Calculated properties

## Y8Ge5S (I-4)
DFT (r2SCAN) results
electrons per atom (filled shells, Y 4d): 2.0
band centre from the Fermi level (filled shells, Y 4d): -2.48 eV
electrons per atom (filled shells, Ge 4s): 1.4
band centre from the Fermi level (filled shells, Ge 4s): -8.47 eV
electrons per atom (filled shells, Ge 4p): 3.2
band centre from the Fermi level (filled shells, Ge 4p): -2.20 eV